Computed values

We ran RPBE//rev-vdW-DF2 on the reaction MoH2Cp2* → MoH2(cyclo[CCHCHCHCH])(Cp)* + H* on Mo(110) precovered with 1.1 (Cp) per nm² (1.75 nm² cell) (remark: the clean surface's value is doubtful) and found that its coverage-induced shift of the transition-state energy from its clean-surface value, both relative to the gas phase is 0.46 eV. When the reaction SiH3CH3* → SiH2CH3* + H* on Si-terminated tetragonal MoSi2(112) precovered with 14.5 F per nm² (1.24 nm² cell) is calculated with r2SCAN+rVV10//rev-vdW-DF2 (remark: the same calculation in rev-vdW-DF2 missed its lab check on clean surfaces' barriers; the layer has a lower arrangement that the search missed; the surface itself rearranges; the layer rearranges into a higher form than its reference, and a lower one may exist; may include a further rebuilding of the surface; it binds differently on the clean surface), the coverage-induced shift of the transition-state energy from its clean-surface value, both relative to the gas phase is 0.45 eV. We ran RPBE//rev-vdW-DF2 on the reaction Rh(C2H4)2(Cp)* → Rh(cyclo[CCHCHCHCH])(C2H4)2* + H* on Rh(111) precovered with 5.7 NH per nm² (1.57 nm² cell) (remark: it binds differently on the clean surface) and found that its coverage-induced shift of the transition-state energy from its clean-surface value, both relative to the gas phase is 0.81 eV. When the reaction Al(CH3)3* → Al(CH3)2* + CH3* on Al-terminated θ-CuAl2(001) precovered with 1.6 acac per nm² (1.83 nm² cell, acac: acetylacetonate) is calculated with RPBE//rev-vdW-DF2 (remark: it binds differently on the clean surface; the clean surface's cell may differ in width), the coverage-induced shift of the transition-state energy from its clean-surface value, both relative to the gas phase is 0.33 eV. We ran rev-vdW-DF2 on the reaction Ru(CH3C(O)CHC(CH2)O)(acac)2* → Ru(acac)2* + CH3C(O)CHC(CH2)O* on Ru(0001) precovered with 15.7 Si per nm² (1.59 nm² cell, acac: acetylacetonate) (remark: this method missed its lab check on clean surfaces' barriers; the search may have missed a lower arrangement of the layer; it binds differently on the clean surface; the clean surface's cell may differ in width) and found that its coverage-induced shift of the transition-state energy from its clean-surface value, both relative to the gas phase is 1.05 eV. When the reaction Ir(acac)3* → Ir(acac)2* + acac* on Ir(111) precovered with 1.9 acac per nm² (1.61 nm² cell, acac: acetylacetonate) is calculated with r2SCAN+rVV10//rev-vdW-DF2 (remark: the same calculation in rev-vdW-DF2 missed its lab check on clean surfaces' barriers; the barrier may be too high, as the path starts above the reactants' lowest state; the clean surface was searched harder than the layer; DFT didn't follow the whole path; it binds differently on the clean surface; the clean surface's value is doubtful), the coverage-induced shift of the transition-state energy from its clean-surface value, both relative to the gas phase is 1.75 eV. When the reaction Ni(acac)2* → Ni(acac)* + acac* on Al/Ni-terminated NiAl(110) precovered with 12.2 Al per nm² (1.64 nm² cell, acac: acetylacetonate) is calculated with rev-vdW-DF2 (remark: this method missed its lab check on clean surfaces' barriers; the barrier may be far too high, as the path may not begin at the reactant's lowest pose; the saddle has no imaginary mode on a rigid slab; the saddle is mainly another motion than the bond's breaking; it binds differently on the clean surface; the clean surface's value is doubtful), the coverage-induced shift of the transition-state energy from its clean-surface value, both relative to the gas phase is -1.30 eV.